LaRh2As2 in P4/nmm, (100) surface, 4.3 Å film
functional: WC
N(E) within ~0.2 eV of EF: 0.897 states/eV per atom

TiSn2SSe5 in Cm, freestanding sheet, 1-layer-thick film
functional: DFT-LDA
N(E) within ~0.2 eV of EF: 0.243 states/eV per atom

WSi3C4 in P3m1
functional: r2SCAN+SOC
N(E) within ~0.2 eV of EF: 0.213 states/eV per atom

iron, (0001)-oriented film, approximately 10 Å thick
functional: GGA-PBE
remark: doubtful
N(E) within ~0.2 eV of EF: 1.652 states/eV per atom